Computed values

Task: estimate the DFT (PBEsol) result for orthorhombic HfTa<sub>3</sub>Ge<sub>2</sub> (Fmm2).
Answer: cell volume per atom 17 Å3/atom

Task: estimate the r2SCAN meta-GGA result for the (110) surface of MnP-type PdSi (Pnma) (7.3 Å film).
Answer: DOS within ~0.2 eV of E<sub>F</sub> 0.288 states/eV per atom